TiCoNiAl (space group P4/nmm) by HISS (remark: doubtful: it includes the strain energy of another functional's geometry) → total energy with respect to the F-43m-ordered phase 442.8 meV/atom